With DFT-HSE06, we obtain for Ga$_2$SSe$_3$Tl$_2$ in Fmm2, no. 42 a calculated band gap of 1.09 eV. Calculations on C$_6$N$_6$Se$_3$ in P2$_1$/m, no. 11 with DD-r²SCANH yield a calculated band gap of 1.12 eV. With HSE06@PBE, we obtain for ordered In$_{0.5}$Al$_{0.5}$As in P3m1, no. 156 a calculated band gap of 1.16 eV. With DFT-HSE06, we obtain for Al$_3$Ga$_2$N$_4$P$_2$Sc in Cm, no. 8 ((001) biaxial strain, ε = +2%) a calculated band gap of 0.80 eV. Calculations on CaIrSiSn in Cmc2$_1$, no. 36 (under 2 GPa pressure) with HISS (remark: doubtful: it relaxed to a cell whose proportions differ from the given one's by over 8%) yield a calculated band gap of 0.00 eV. With DFT (LDA), we obtain for NiSe$_4$W in P2/c, no. 13 (uniaxially strained by +1.5% along [100]) a calculated band gap of 0.00 eV. With r²SCAN+D3(BJ), we obtain for Ga$_2$SSb$_2$Se$_5$ in P$\bar{3}$m1, no. 164 a calculated band gap of 0.00 eV. In the lab, S (Fddd) at ambient pressure shows a band gap of 2.6 eV (300 K). With rev-vdW-DF2, we obtain for sulfur in P4$_2$/mnm, no. 136 (under 4 GPa pressure) a calculated band gap of 0.00 eV. Calculations on Al$_3$Mo$_2$ in I4/mmm, no. 139 ((001) biaxial strain, ε = +2.4%) with DFT-HSE06 yield a calculated band gap of 0.00 eV. With DFT-r2SCAN, we obtain for BaIrK$_2$O$_4$ in I$\bar{4}$m2, no. 119 ((001) biaxial strain, ε = +1%) a calculated band gap of 1.06 eV. Calculations on OZr$_2$ in P$\bar{3}$m1, no. 164 with DFT-PBEsol yield a calculated band gap of 0.00 eV. With DFT-PBEsol, we obtain for NaLaZr2O6 in R3 (on the lattice of NaLaTi2O6) a calculated band gap of 4.13 eV. In experiments on unstrained InN (P63mc), the band gap is 0.7 eV (approximate). With DFT (LDA), we obtain for indium nitride (shear strain of +1.12% between the [1$\bar{1}$00] and [11$\bar{2}$0] directions) a calculated band gap of 0.00 eV. With DFT-r2SCAN, we obtain for CaFeGe$_2$Ir in I$\bar{4}$m2, no. 119 ((100) biaxial strain, ε = +1.5%) a calculated band gap of 0.00 eV. Calculations on Nb4MoGa in P4/mcc with r²SCAN+rVV10 yield a calculated band gap of 0.00 eV. In experiments on TiAl3 (phase not stated), the band gap is 0 eV (metallic, no gap). Calculations on L12 titanium trialuminide in Pm$\bar{3}$m, no. 221 with rSCAN yield a calculated band gap of 0.00 eV. Calculations on GeHfRu in Pnma, no. 62 (+1% (100) biaxial strain, out-of-plane dimension fixed) with optB88-vdW yield a calculated band gap of 0.00 eV. Calculations on Cu2FeSiS4 in Pmn21 (spins up-up-down-down) with B1WC (remark: doubtful) yield a calculated band gap of 2.03 eV. Calculations on Ca2HfO4 in I4/mmm with DD-RSH-CAM yield a calculated band gap of 6.25 eV. With DFT-PBEsol, we obtain for Bi$_5$O$_{14}$Sb$_3$ in P$\bar{1}$, no. 2 a calculated band gap of 1.17 eV. With revTPSS, we obtain for CdO$_2$Sn in Pmn2$_1$, no. 31 (remark: doubtful: the gap is so narrow that the bands may be crossed or inverted) a calculated band gap of 0.05 eV. Calculations on C$_4$H$_{10}$Cl$_2$N$_{10}$Zn in C2/c, no. 15 (under 12 GPa pressure) with HISS yield a calculated band gap of 6.26 eV. When unstrained CdSe (P63mc) is measured, the band gap is 1.74 eV (300 K). With DD-r²SCANH, we obtain for wurtzite cadmium selenide in P6$_3$mc, no. 186 (+2.4% [1$\bar{1}$00] uniaxial strain, lateral dimensions fixed) a calculated band gap of 1.83 eV. With DFT-r2SCAN, we obtain for AlCaGa in P6$_3$/mmc, no. 194 (fixed CaGaSn cell) a calculated band gap of 0.00 eV. With EV93, we obtain for Co$_4$Ti$_3$V in P4/mmm, no. 123 a calculated band gap of 0.00 eV. Calculations on C12H28NiP2Se4 in P21/c (at 3 GPa) with DFT (LDA) yield a calculated band gap of 0.81 eV. Calculations on F$_6$GeK$_2$Mn in R$\bar{3}$, no. 148 ((0001) biaxial strain, ε = -2%) with GW (G₀W₀@HSE06) yield a calculated band gap of 5.81 eV. Experiment gives Ta2C (P-3m1) a band gap of 0 eV (a metal, no gap). Calculations on α-tantalum hemicarbide in P$\bar{3}$m1, no. 164 with DFT-HSE06 yield a calculated band gap of 0.00 eV. When ZnSnO3 (phase not stated) is measured, the band gap is 3.5 eV (1e+20 carriers per cm³). With DFT-r2SCAN, we obtain for zinc metastannate in R32, no. 155 (fixed ZnPbO$_3$ cell) a calculated band gap of 1.51 eV. With SOGGA, we obtain for Ir$_2$LaSn$_2$ in I4/mmm, no. 139 (fixed LaIr$_2$Ga$_2$ cell) a calculated band gap of 0.00 eV. Calculations on OS$_2$Sc$_2$ in P4/nmm, no. 129 ((001) biaxial strain, ε = +1.2%) with DFT-r2SCAN yield a calculated band gap of 0.15 eV. When unstrained TiAl (phase not stated) is measured, the band gap is 0 eV (metallic, no gap). Calculations on gamma-titanium aluminide in P4/mmm, no. 123 (shear strain of +1.5% between the [110] and [001] directions) with HSE03 yield a calculated band gap of 0.00 eV.